Simulation summary

At the rev-vdW-DF2 level, the reaction cyclo[C(C(C)(CH2))CHCHC(CO)CHCH]* → cyclo[C(C(C)(CH2))CHCHCCHCH]* + CO* on Ru(10-11) shows a r‡(C–C), breaking bond of 1.79 Å, a modulus of the imaginary harmonic frequency of the transition structure on a rigid slab of 358 cm^-1, a q_Bader(ads) at the TS of -1.33 e and a zero-point vibrational energy correction to the forward reaction barrier of -0.09 eV.